Calculated properties

r2SCAN meta-GGA gives Y4Cu4Se3STe4 [Pm, no. 6] an average electron effective mass of 0.67 mₑ.

HSE06+D3(BJ) gives ordered ZrS0.5Se1.5 [Cm, no. 8] a theoretical E_g of 0.00 eV.

HSE06 hybrid DFT predicts that MgMoN2 [P63/mmc, no. 194] has a theoretical smallest valence-to-conduction band gap at the same k-point of 2.457 eV and a median photon energy hν for optical transitions of 6.261 eV.

WC gives FeNiSn [F-43m, no. 216] a cell volume per atom of 16.0 Å3/atom.

mBEEF predicts that Ba2CaRuSe6 [I4/m] has a maximum atom-resolved spin moment of 0.000 μB.

GGA-PBEsol predicts that V7Mn [I4/mmm, no. 139] has a mean density of states in a window of roughly ±0.2 eV centred on E_F of 1.360 states/eV per atom.

r2SCAN meta-GGA gives MoMnGaC [P-3m1, no. 164] a bulk modulus B of 171 GPa.

WC gives Co10NiPtAl4 [Imm2, no. 44] (-4.5% uniaxial strain parallel to [100]) a total magnetic moment per atom of 0.80 μ_B/atom.